Relaxed structures from a DFT study of CH3CHOH adsorbed on Ru(0001) precovered with 1.3 cod per nm²

They can include metastable forms and reference structures, such as a clean host or a free molecule. Learned potentials proposed many of the starting structures, and made any amorphous part.

A slab (C18H29ORu100), relaxed in rev-vdW-DF2 with the first 50 atoms held:
148
Lattice="13.5531 0 0 -6.7765 11.7373 0 0 0 25" pbc="T T F"
Ru 0 1.565 6
Ru 2.711 1.565 6
Ru 5.421 1.565 6
Ru 8.132 1.565 6
Ru 10.842 1.565 6
Ru -1.355 3.912 6
Ru 1.355 3.912 6
Ru 4.066 3.912 6
Ru 6.777 3.912 6
Ru 9.487 3.912 6
Ru -2.711 6.26 6
Ru 0 6.26 6
Ru 2.711 6.26 6
Ru 5.421 6.26 6
Ru 8.132 6.26 6
Ru -4.066 8.607 6
Ru -1.355 8.607 6
Ru 1.355 8.607 6
Ru 4.066 8.607 6
Ru 6.776 8.607 6
Ru -5.421 10.955 6
Ru -2.711 10.955 6
Ru 0 10.955 6
Ru 2.711 10.955 6
Ru 5.421 10.955 6
Ru 1.355 0.782 8.138
Ru 4.066 0.782 8.138
Ru 6.777 0.782 8.138
Ru 9.487 0.782 8.138
Ru 12.198 0.782 8.138
Ru 0 3.13 8.138
Ru 2.711 3.13 8.138
Ru 5.421 3.13 8.138
Ru 8.132 3.13 8.138
Ru 10.843 3.13 8.138
Ru -1.355 5.477 8.138
Ru 1.355 5.477 8.138
Ru 4.066 5.477 8.138
Ru 6.777 5.477 8.138
Ru 9.487 5.477 8.138
Ru -2.711 7.825 8.138
Ru 0 7.825 8.138
Ru 2.711 7.825 8.138
Ru 5.421 7.825 8.138
Ru 8.132 7.825 8.138
Ru -4.066 10.172 8.138
Ru -1.355 10.172 8.138
Ru 1.355 10.172 8.138
Ru 4.066 10.172 8.138
Ru 6.777 10.172 8.138
Ru -5.429 10.962 10.25
Ru 0.01 1.558 10.28
Ru 2.707 1.552 10.265
Ru 5.413 1.568 10.271
Ru 8.143 1.554 10.283
Ru 10.82 1.558 10.269
Ru -1.348 3.915 10.286
Ru 1.354 3.912 10.264
Ru 4.071 3.923 10.277
Ru 6.776 3.908 10.264
Ru 9.48 3.914 10.273
Ru -2.706 6.283 10.26
Ru -0.008 6.27 10.271
Ru 2.718 6.254 10.27
Ru 5.42 6.26 10.263
Ru 8.133 6.276 10.269
Ru -4.051 8.598 10.265
Ru -1.379 8.602 10.267
Ru 1.354 8.597 10.264
Ru 4.061 8.606 10.266
Ru 6.778 8.612 10.268
Ru -2.71 10.957 10.259
Ru 0.011 10.963 10.28
Ru 2.705 10.971 10.258
Ru 5.413 10.952 10.272
Ru 12.18 0.725 12.344
Ru 4.089 0.807 12.314
Ru 0.035 3.137 12.348
Ru 5.412 3.144 12.332
Ru 10.803 3.134 12.331
Ru 2.753 3.152 12.309
Ru 8.098 3.197 12.327
Ru 1.388 5.484 12.325
Ru 4.078 5.487 12.339
Ru 6.766 5.463 12.323
Ru 0.075 7.817 12.321
Ru 2.705 7.791 12.325
Ru 5.434 7.849 12.33
Ru 8.061 7.82 12.323
Ru 4.107 10.114 12.323
Ru -4.089 10.194 12.344
Ru -1.352 10.172 12.349
Ru 6.753 10.166 12.315
Ru 1.359 0.824 12.418
Ru 6.75 0.808 12.372
Ru -1.305 5.493 12.355
Ru 9.44 5.516 12.352
Ru 1.378 10.143 12.353
Ru 9.481 0.79 12.829
Ru -2.702 7.833 12.826
H 12.145 1.08 14.22
H 11.05 3.063 14.173
H -1.51 5.33 14.19
H 9.744 5.364 14.215
H 1.164 10.211 14.188
H -3.941 10.328 14.181
H -1.663 10.281 14.242
H 6.827 0.478 14.261
C 10.303 2.169 14.331
C -1.931 6.42 14.333
C -3.537 9.23 14.321
C 1.906 11.115 14.33
C 7.96 0.633 14.422
C 11.025 0.914 14.401
C -3.38 6.425 14.392
C -2.089 9.219 14.415
C 1.155 1.4 14.48
O 0.386 2.685 14.544
H 1.037 3.409 14.682
H 0.458 0.666 14.917
H 8.062 8.647 14.926
H 3.385 9.716 14.945
H 3.084 2.285 14.997
H 8.81 3.546 14.963
H 0.005 7.001 14.986
C -4.462 8.551 15.319
C 2.951 10.655 15.334
H 2.918 0.572 15.407
C 2.373 1.529 15.374
C 9.271 2.62 15.351
C -1.031 7.089 15.361
C 9.41 7.066 15.548
C 8.159 1.591 15.591
C -1.362 8.57 15.59
C 4.075 11.676 15.561
H 8.466 6.517 15.693
H 5.024 11.136 15.713
H 7.213 2.123 15.777
H -0.428 9.122 15.784
H 9.772 2.893 16.302
H -1.066 6.526 16.315
H -4.447 9.107 16.279
H 2.46 10.394 16.293
H 2.081 1.797 16.408
H 10.672 0.523 16.481
H 8.368 0.993 16.497
H -3.553 6.93 16.471
H -1.987 8.695 16.492

A slab (C18H29ORu100), relaxed in rev-vdW-DF2 with the first 50 atoms held:
148
Lattice="13.5531 0 0 -6.7765 11.7373 0 0 0 25" pbc="T T F"
Ru 0 1.565 6
Ru 2.711 1.565 6
Ru 5.421 1.565 6
Ru 8.132 1.565 6
Ru 10.842 1.565 6
Ru -1.355 3.912 6
Ru 1.355 3.912 6
Ru 4.066 3.912 6
Ru 6.777 3.912 6
Ru 9.487 3.912 6
Ru -2.711 6.26 6
Ru 0 6.26 6
Ru 2.711 6.26 6
Ru 5.421 6.26 6
Ru 8.132 6.26 6
Ru -4.066 8.607 6
Ru -1.355 8.607 6
Ru 1.355 8.607 6
Ru 4.066 8.607 6
Ru 6.776 8.607 6
Ru -5.421 10.955 6
Ru -2.711 10.955 6
Ru 0 10.955 6
Ru 2.711 10.955 6
Ru 5.421 10.955 6
Ru 1.355 0.782 8.138
Ru 4.066 0.782 8.138
Ru 6.777 0.782 8.138
Ru 9.487 0.782 8.138
Ru 12.198 0.782 8.138
Ru 0 3.13 8.138
Ru 2.711 3.13 8.138
Ru 5.421 3.13 8.138
Ru 8.132 3.13 8.138
Ru 10.843 3.13 8.138
Ru -1.355 5.477 8.138
Ru 1.355 5.477 8.138
Ru 4.066 5.477 8.138
Ru 6.777 5.477 8.138
Ru 9.487 5.477 8.138
Ru -2.711 7.825 8.138
Ru 0 7.825 8.138
Ru 2.711 7.825 8.138
Ru 5.421 7.825 8.138
Ru 8.132 7.825 8.138
Ru -4.066 10.172 8.138
Ru -1.355 10.172 8.138
Ru 1.355 10.172 8.138
Ru 4.066 10.172 8.138
Ru 6.777 10.172 8.138
Ru -2.713 6.271 10.245
Ru -0.018 1.55 10.267
Ru 2.714 1.569 10.271
Ru 5.427 1.57 10.28
Ru 8.128 1.571 10.275
Ru 10.86 1.558 10.265
Ru -1.35 3.908 10.274
Ru 1.351 3.912 10.277
Ru 4.073 3.916 10.275
Ru 6.779 3.916 10.254
Ru 9.484 3.905 10.268
Ru 0 6.265 10.258
Ru 2.715 6.254 10.267
Ru 5.427 6.253 10.277
Ru 8.144 6.265 10.254
Ru -4.074 8.603 10.279
Ru -1.364 8.602 10.285
Ru 1.355 8.604 10.273
Ru 4.071 8.608 10.275
Ru 6.796 8.588 10.282
Ru -5.42 10.963 10.271
Ru -2.709 10.954 10.282
Ru -0.007 10.952 10.28
Ru 2.72 10.952 10.275
Ru 5.418 10.977 10.266
Ru 1.348 0.8 12.346
Ru 4.096 0.796 12.348
Ru 6.827 0.766 12.331
Ru 8.084 3.121 12.318
Ru 0.009 3.193 12.321
Ru 2.704 3.163 12.338
Ru -1.329 5.479 12.297
Ru 1.343 5.485 12.326
Ru 4.067 5.516 12.334
Ru 6.764 5.456 12.338
Ru 9.5 5.45 12.319
Ru 0.061 7.815 12.324
Ru 2.729 7.818 12.341
Ru 5.383 7.812 12.321
Ru 4.026 10.12 12.325
Ru -4.08 10.184 12.316
Ru 1.355 10.157 12.327
Ru 6.751 10.167 12.321
Ru 9.477 0.742 12.375
Ru 5.409 3.084 12.418
Ru 10.869 3.157 12.351
Ru -1.32 10.16 12.351
Ru 8.116 7.838 12.49
Ru -2.667 7.854 12.467
Ru 12.201 0.787 12.834
H 9.465 1.08 14.227
H 4.205 1.213 14.248
C 4.555 2.321 14.229
H 10.562 3.057 14.169
H 9.698 5.022 14.194
H 6.947 10.301 14.175
H 1.28 0.561 14.252
C 11.325 2.173 14.327
H -4.108 10.466 14.304
C 0.146 0.698 14.425
C 10.612 0.913 14.389
H 7.252 5.962 14.4
C 8.159 6.624 14.358
C -2.528 8.922 14.363
H -1.616 9.587 14.397
C 6.21 11.173 14.351
O 3.263 2.994 14.53
C -2.172 7.537 14.563
H 3.467 3.951 14.652
H -1.084 7.39 14.66
C 7.834 7.992 14.654
H 6.755 8.136 14.809
C 9.35 5.857 14.899
H -0.826 3.612 15.013
C -3.697 9.656 14.991
H 4.771 9.744 14.985
H 6.346 1.764 15.296
C 5.471 2.415 15.444
C -1.223 2.644 15.367
C -2.925 6.531 15.419
C 5.175 10.702 15.359
C -0.053 1.671 15.582
H 5.839 3.444 15.575
H -2.222 5.7 15.608
C -4.897 8.897 15.56
C 4.016 11.688 15.558
H 0.876 2.244 15.724
H 8.96 5.209 15.713
H 3.081 11.123 15.697
H -3.282 10.29 15.802
H -5.577 9.673 15.953
H 11.809 2.847 16.325
H 5.665 10.477 16.329
H 4.937 2.105 16.361
H -3.122 6.971 16.413
H 10.941 0.547 16.476
H -0.204 1.081 16.504
H -4.58 8.331 16.452

A slab (C18H29ORu100), relaxed in rev-vdW-DF2 with the first 50 atoms held:
148
Lattice="13.5531 0 0 -6.7765 11.7373 0 0 0 25" pbc="T T F"
Ru 0 1.565 6
Ru 2.711 1.565 6
Ru 5.421 1.565 6
Ru 8.132 1.565 6
Ru 10.842 1.565 6
Ru -1.355 3.912 6
Ru 1.355 3.912 6
Ru 4.066 3.912 6
Ru 6.777 3.912 6
Ru 9.487 3.912 6
Ru -2.711 6.26 6
Ru 0 6.26 6
Ru 2.711 6.26 6
Ru 5.421 6.26 6
Ru 8.132 6.26 6
Ru -4.066 8.607 6
Ru -1.355 8.607 6
Ru 1.355 8.607 6
Ru 4.066 8.607 6
Ru 6.776 8.607 6
Ru -5.421 10.955 6
Ru -2.711 10.955 6
Ru 0 10.955 6
Ru 2.711 10.955 6
Ru 5.421 10.955 6
Ru 1.355 0.782 8.138
Ru 4.066 0.782 8.138
Ru 6.777 0.782 8.138
Ru 9.487 0.782 8.138
Ru 12.198 0.782 8.138
Ru 0 3.13 8.138
Ru 2.711 3.13 8.138
Ru 5.421 3.13 8.138
Ru 8.132 3.13 8.138
Ru 10.843 3.13 8.138
Ru -1.355 5.477 8.138
Ru 1.355 5.477 8.138
Ru 4.066 5.477 8.138
Ru 6.777 5.477 8.138
Ru 9.487 5.477 8.138
Ru -2.711 7.825 8.138
Ru 0 7.825 8.138
Ru 2.711 7.825 8.138
Ru 5.421 7.825 8.138
Ru 8.132 7.825 8.138
Ru -4.066 10.172 8.138
Ru -1.355 10.172 8.138
Ru 1.355 10.172 8.138
Ru 4.066 10.172 8.138
Ru 6.777 10.172 8.138
Ru -5.412 10.955 10.248
Ru 0.018 1.556 10.262
Ru 2.705 1.565 10.258
Ru 5.41 1.573 10.259
Ru 8.132 1.571 10.277
Ru 10.852 1.56 10.274
Ru -1.359 3.929 10.286
Ru 1.359 3.918 10.268
Ru 4.073 3.922 10.275
Ru 6.784 3.921 10.266
Ru 9.484 3.932 10.265
Ru -2.731 6.25 10.271
Ru -0.004 6.268 10.269
Ru 2.71 6.255 10.259
Ru 5.427 6.267 10.256
Ru 8.152 6.256 10.264
Ru -4.066 8.605 10.27
Ru -1.342 8.621 10.284
Ru 1.356 8.626 10.266
Ru 4.06 8.612 10.269
Ru 6.767 8.613 10.26
Ru 2.683 10.947 10.275
Ru -2.713 10.958 10.264
Ru 0.015 10.951 10.274
Ru 5.431 10.964 10.279
Ru 4.04 0.793 12.324
Ru 12.187 0.784 12.315
Ru 0.027 3.132 12.346
Ru 5.409 3.122 12.32
Ru 10.874 3.132 12.34
Ru 2.754 3.168 12.314
Ru -1.283 5.495 12.326
Ru 1.353 5.454 12.323
Ru 4.085 5.486 12.329
Ru 6.711 5.471 12.323
Ru 5.425 7.835 12.314
Ru 6.764 10.148 12.315
Ru -4.044 10.21 12.318
Ru -1.422 10.178 12.325
Ru 4.145 10.173 12.327
Ru 9.524 0.74 12.354
Ru 1.348 0.79 12.415
Ru 6.743 0.808 12.353
Ru 8.093 3.171 12.358
Ru -2.699 7.837 12.36
Ru -0.017 7.843 12.377
Ru 2.764 7.816 12.358
Ru 8.105 7.853 12.357
Ru 9.496 5.484 12.824
Ru 1.372 10.178 12.827
H 9.23 0.833 14.244
H 6.935 0.915 14.209
H 8.389 3.011 14.217
H 10.692 2.97 14.172
H 2.559 7.625 14.18
H 0.282 7.668 14.227
H 8.278 7.986 14.2
C 10.275 4.066 14.32
C 8.671 6.883 14.326
H -3.003 7.924 14.256
C 2.156 8.732 14.319
C 0.553 11.557 14.338
C 0.767 1.235 14.426
C 8.827 4.075 14.389
C -3.434 6.864 14.418
C 0.708 8.746 14.386
C 2.002 11.523 14.422
O 0.367 2.667 14.523
H 1.194 3.198 14.61
H -0.186 0.717 14.653
H 6.717 6.288 14.919
H -1.399 10.954 14.926
H -1.337 4.649 14.951
H 4.097 9.289 14.979
H 2.744 1.434 15.311
C -2.368 4.729 15.34
C 7.745 6.199 15.318
C -0.371 10.87 15.328
C 3.061 9.387 15.35
C 1.789 0.918 15.501
C 8.07 4.716 15.549
H -4.782 11.575 15.501
C -2.707 6.204 15.586
C -0.035 9.39 15.555
C 2.744 10.871 15.585
H 7.13 4.164 15.704
H -0.971 8.837 15.732
H -1.775 6.754 15.788
H 3.686 11.417 15.753
H -2.38 4.155 16.288
H 7.75 6.755 16.277
H 3.016 8.818 16.3
H -0.372 11.424 16.288
H 1.414 1.21 16.501
H 8.669 4.585 16.468
H -3.333 6.317 16.489
H 0.576 9.263 16.466
H 2.139 11.002 16.5

A slab (C18H29ORu100), relaxed in rev-vdW-DF2 with the first 50 atoms held:
148
Lattice="13.5531 0 0 -6.7765 11.7373 0 0 0 25" pbc="T T F"
Ru 0 1.565 6
Ru 2.711 1.565 6
Ru 5.421 1.565 6
Ru 8.132 1.565 6
Ru 10.842 1.565 6
Ru -1.355 3.912 6
Ru 1.355 3.912 6
Ru 4.066 3.912 6
Ru 6.777 3.912 6
Ru 9.487 3.912 6
Ru -2.711 6.26 6
Ru 0 6.26 6
Ru 2.711 6.26 6
Ru 5.421 6.26 6
Ru 8.132 6.26 6
Ru -4.066 8.607 6
Ru -1.355 8.607 6
Ru 1.355 8.607 6
Ru 4.066 8.607 6
Ru 6.776 8.607 6
Ru -5.421 10.955 6
Ru -2.711 10.955 6
Ru 0 10.955 6
Ru 2.711 10.955 6
Ru 5.421 10.955 6
Ru 1.355 0.782 8.138
Ru 4.066 0.782 8.138
Ru 6.777 0.782 8.138
Ru 9.487 0.782 8.138
Ru 12.198 0.782 8.138
Ru 0 3.13 8.138
Ru 2.711 3.13 8.138
Ru 5.421 3.13 8.138
Ru 8.132 3.13 8.138
Ru 10.843 3.13 8.138
Ru -1.355 5.477 8.138
Ru 1.355 5.477 8.138
Ru 4.066 5.477 8.138
Ru 6.777 5.477 8.138
Ru 9.487 5.477 8.138
Ru -2.711 7.825 8.138
Ru 0 7.825 8.138
Ru 2.711 7.825 8.138
Ru 5.421 7.825 8.138
Ru 8.132 7.825 8.138
Ru -4.066 10.172 8.138
Ru -1.355 10.172 8.138
Ru 1.355 10.172 8.138
Ru 4.066 10.172 8.138
Ru 6.777 10.172 8.138
Ru 0.009 10.957 10.244
Ru 5.407 10.965 10.249
Ru 0.012 1.556 10.267
Ru 2.705 1.56 10.261
Ru 5.436 1.565 10.29
Ru 8.126 1.558 10.28
Ru 10.837 1.567 10.287
Ru -1.357 3.919 10.29
Ru 1.351 3.917 10.273
Ru 4.07 3.916 10.274
Ru 6.774 3.923 10.279
Ru 9.494 3.913 10.268
Ru -2.709 6.273 10.274
Ru 0.003 6.263 10.269
Ru 2.708 6.259 10.271
Ru 5.428 6.274 10.274
Ru 8.134 6.286 10.264
Ru -4.09 8.6 10.276
Ru -1.359 8.616 10.28
Ru 1.355 8.598 10.267
Ru 4.068 8.615 10.269
Ru 6.798 8.599 10.263
Ru -5.413 10.956 10.264
Ru -2.7 10.96 10.276
Ru 2.703 10.965 10.255
Ru 12.21 0.744 12.296
Ru 4.033 0.802 12.315
Ru 8.114 3.132 12.313
Ru 10.853 3.145 12.329
Ru 2.753 3.157 12.311
Ru 5.392 3.159 12.327
Ru -1.33 5.5 12.329
Ru 1.365 5.503 12.337
Ru 4.047 5.478 12.334
Ru -2.636 7.831 12.329
Ru -0.015 7.799 12.329
Ru 2.739 7.813 12.325
Ru 5.355 7.833 12.325
Ru 1.377 10.146 12.327
Ru -1.338 10.174 12.348
Ru 4.054 10.165 12.303
Ru 6.741 10.179 12.339
Ru 1.355 0.844 12.421
Ru 0.003 3.129 12.355
Ru 6.727 5.502 12.37
Ru 9.545 5.497 12.352
Ru -4.035 10.179 12.364
Ru 6.758 0.808 12.464
Ru 9.524 0.821 12.489
Ru 8.139 7.829 12.828
H 9.358 5.324 14.177
H 7.028 5.364 14.232
H 1.458 9.714 14.202
H -4.35 10.279 14.236
H 6.923 10.313 14.182
H 8.004 3.418 14.264
C 8.928 6.415 14.323
C 7.329 9.224 14.327
H -1.006 10.683 14.347
C -0.084 11.341 14.31
C 9.584 1.873 14.411
C 7.479 6.423 14.397
C -4.774 9.215 14.403
C 0.975 1.371 14.476
H 10.489 2.531 14.461
O 0.33 2.715 14.524
C 9.912 0.485 14.61
C 6.359 0.979 14.595
H 10.993 0.316 14.729
H 5.276 1.136 14.711
H 1.038 3.385 14.662
H 0.159 0.715 14.83
C 1.086 10.562 14.886
C 8.392 2.618 14.978
H -2.684 6.973 14.98
H 5.382 8.643 14.952
H 2.926 2.039 15.168
C -3.72 7.081 15.349
C 6.414 8.55 15.337
H 2.555 0.344 15.535
C 2.117 1.353 15.475
C 7.144 1.907 15.507
C 2.339 11.236 15.452
C 6.736 7.067 15.565
C -4.028 8.57 15.567
H 5.796 6.518 15.73
H -3.081 9.111 15.723
H 0.667 9.914 15.684
H 3.025 10.403 15.689
H 6.452 2.716 15.799
H 8.777 3.269 15.792
H -3.767 6.525 16.308
H 6.44 9.109 16.295
H 7.392 1.38 16.446
H 2.097 11.702 16.424
H 1.768 1.64 16.485
H 7.344 6.935 16.478
H -4.626 8.715 16.484
